First-principles data

With r2SCAN+rVV10, we obtain for the reaction Ge-S + H2O → Ge-OH + H-S of one molecule with one Ge-S bond in vitreous GeS2 (initial state with the molecule next to one 2.15 Å bond chosen for a low-lying TS, where the attacked Ge has 3 S neighbors and the leaving S has 2 Ge, at 105° to that bond) (remark: a learned potential made the glass) an attacked-Ge Bader charge of 1.58 e, a Bader charge on the leaving S atom of -0.68 e, a net Bader charge on the reacting molecule's O of -1.29 e and a net atomic charge of the transferred H from Bader analysis of 0.66 e.
With r2SCAN+rVV10, we obtain for the reaction Ge-O + H2 → Ge-H + H-O of one molecule with one Ge-O bond in vitreous GeO2 (before the molecule arrives, at one 1.77 Å bond selected for its low-energy transition state, attacked Ge coordinated to 4 O, leaving O to 2 Ge at 116° to that bond) (remark: a learned potential made the glass) an attacked-Ge Bader charge of 2.47 e and a Bader charge on the leaving O atom of -1.22 e.